Calculated properties

Calculations on the decomposition of surface-bound N2H4 to surface-bound NH2NH and H on Mo(110) with 1.7 coadsorbed C6H6 per nm² (supercell area of 1.75 nm²) with optB88-vdW//rev-vdW-DF2 (remark: the same calculation in rev-vdW-DF2 missed its lab check on clean surfaces' barriers; the clean surface's cell may differ in width) yield a transition-state energy relative to that on the clean surface, both referenced to the gas phase of 0.26 eV.

Calculations on antipolar orthorhombic (Pbca) HfO2 co-doped with 6.25 cat.% Y and 3.12 cat.% Mo (unstressed, disorder represented by a single Hf29Y2MoO64 quasirandom cell) with PBEsol (remark: not checked against measurements) yield an energy difference from the polar Pca2_1 phase, E − E(Pca2_1) of -15.7 meV per formula unit.

With HSE06, we obtain for a defect pair of an Al atom occupying a Ga lattice site and a Li atom occupying a Ga lattice site in β-Ga2O3 (charge 0, spin 1, on the Ga site with 4 O at a mean 1.84 Å and the Ga site with 6 O at a mean 2.00 Å, about C1 symmetry, nucleus: O with 3 Ga at 1.85 to 1.99 Å, 3.94 Å from the atom with the most spin) a Fermi contact hyperfine coupling a_iso of ¹⁷O of -15.5 MHz, a uniaxial hyperfine constant b of the oxygen-17 nucleus (A∥ = a + 2b) of -11.1 MHz, a ¹⁷O C_Q of 3.60 MHz, an electric field gradient asymmetry parameter of 0.06, a local spin population from Voronoi analysis of 0.124 electrons and a N_s↑ − N_s↓ in the atom's PAW sphere of 0.005 electrons.

Calculations on tetragonal (P42/nmc) HfO2 with Sc on 6.25% of the cation sites and H on 3.12% of the anion sites (stress-free, one quasi-random Hf30Sc2O62H2 cell) with r²SCAN+rVV10 yield a crystal density of 10.155 g/cm³.